First-principles data

HSE06 predicts that the CuGeAsS (11-20) surface (R3m, No. 160) (film 9.6 angstroms in thickness) (remark: doubtful: it includes the strain energy of another functional's geometry) has a surface formation energy of 0.6 J m⁻².
r²SCAN predicts that the (110) surface of TiPt2CuAl2 (P2/m) (7.5 Å film) has a D(E) averaged from about 0.2 eV below to about 0.2 eV above E<sub>F</sub> of 0.639 states/eV per atom.
PBEsol gives the SrY<sub>2</sub>S<sub>3</sub> (11-20) surface (P-3m1, No. 164) (film 7.9 angstroms in thickness) a surface formation energy of 1.1 J m⁻².
optB86b-vdW predicts that a neutral Al vacancy in TaPtAl (F-43m) (24-atom cell) (remark: doubtful) has a total magnetization of the cell of 0.181 μ_B and a largest local spin magnetic moment μ<sub>spin</sub> of 0.027 μ_B.
PBEsol predicts that a (100)-oriented film of Y<sub>2</sub>RhSi<sub>2</sub> (thickness ≈ 13 Å, indices referred to the ordered cell, Lu substituted for the outermost Y) has a calculated band gap of 0.0 eV.
HSE06 gives the AuNi<sub>3</sub>Sn<sub>3</sub> (010) surface (Cm, No. 8) (film 10.0 angstroms in thickness) a D(E) averaged from about 0.2 eV below to about 0.2 eV above E<sub>F</sub> of 0.428 states/eV per atom.
HSE06 gives ZrSi<sub>2</sub>O<sub>6</sub> (C2/c, No. 15) a calculated width of the largest electronic gap close to E<sub>F</sub> of 6.863 eV and a calculated HOMO-LUMO energy gap ΔE<sub>HL</sub> of 6.863 eV.
HSE06 predicts that the Mg<sub>2</sub>CdZnTe<sub>4</sub> (11-20) surface (R3m, No. 160) (film 6.7 angstroms in thickness) has an IP of 6.0 eV.
r²SCAN gives a neutral Co-on-Se antisite (Co<sub>Se</sub>) (site 3 of 6) in a sheet of PdCo<sub>2</sub>Ta<sub>4</sub>Se<sub>12</sub> (38-atom supercell, referenced to the pure elements) (remark: doubtful: it includes the strain energy of another functional's geometry) a defect formation enthalpy ΔH<sub>f</sub> of 3.7 eV.
r2SCAN+D3(BJ)-ATM predicts that In substituting for Al (site 3 of 4) in GaAl4P2As3 (Cm) (1 in 12) has a substitutional energy of 0.6 eV.
HSE06 predicts that BaSrMgAs<sub>2</sub> (Cmc2<sub>1</sub>, No. 36) has a calculated minimum direct band gap of 1.757 eV.
r²SCAN gives Cu<sub>2</sub>AgInP<sub>2</sub>O<sub>8</sub> (C2/m, No. 12) an atomic volume of 12 Å3/atom.
PET-OMat-S (machine-learned potential) predicts that a Ga-for-In substitution (Ga<sub>In</sub>) in Hf<sub>3</sub>Fe<sub>2</sub>In<sub>3</sub> (P31m, No. 157) (substitution level 1/9) has a substitutional energy of -0.4 eV.
r2SCAN+SOC gives the TaMo<sub>6</sub> (100) surface (I4/mmm, No. 139) (film 7.9 angstroms in thickness) (remark: doubtful: it includes the strain energy of another functional's geometry) a surface formation energy of 3.6 J m⁻².
r²SCAN gives the HfFeGe (100) surface (I4/mmm, No. 139) (film 3.7 angstroms in thickness) (remark: doubtful: it includes the strain energy of another functional's geometry) a surface formation energy of 2.3 J m⁻².
r²SCAN gives ZnW<sub>8</sub>N<sub>9</sub> (Cc, No. 9) (dopant pair: middle) (remark: doubtful: the average over energy may be far from the value at the Fermi level itself, and can even change the other way) a D(E) averaged from about 0.4 eV below to about 0.4 eV above E<sub>F</sub> of 0.385 states/eV per atom.
r²SCAN gives the B19 MoPt (110) surface (film 5.8 angstroms in thickness) a surface formation energy of 2.9 J m⁻².
PBEsol gives the CuPtSb (001) surface (Cmce, No. 64) (film 12.9 angstroms in thickness) a workfunction of 4.7 eV.
r2SCAN+SOC gives VNbO<sub>4</sub> (Pmma, No. 51) a largest local spin magnetic moment μ<sub>spin</sub> of 1.682 μ_B and a magnitude of the largest atomic orbital magnetic moment of 0.034 μ_B.
PBEsol gives the MnRhNiAl (110) surface (F-43m, No. 216) (film 4.1 angstroms in thickness) a D(E) averaged from about 0.2 eV below to about 0.2 eV above E<sub>F</sub> of 0.527 states/eV per atom, a spin polarisation of the electronic states near the Fermi level of 8.27 % and a largest local spin magnetic moment μ<sub>spin</sub> of 3.700 μ_B.
PBEsol gives B substituting for C (next to 3 Hf and 3 V) in Hf2VC3 (P-3m1) (1 in 12) a substitutional energy of 0.5 eV.
MACE-MPA-0 (machine-learned potential) predicts that a neutral Rh-site vacancy (V<sub>Rh</sub>) (next to 3 Rh and 5 Zn) in Sr<sub>2</sub>Rh<sub>5</sub>Zn<sub>5</sub> (Pmmm, No. 47) (24-atom supercell, referenced to the pure elements) has a defect formation enthalpy ΔH<sub>f</sub> of 1.2 eV.
LDA gives a 2D sheet of GeGaSbSe (P3m1, No. 156) (1 layer thick) a hole conductivity effective mass (directional harmonic mean) of 0.125 m₀.
HSEsol gives CaMg<sub>5</sub>ZnCu (Imm2, No. 44) a D(E) averaged from about 0.4 eV below to about 0.4 eV above E<sub>F</sub> of 0.401 states/eV per atom.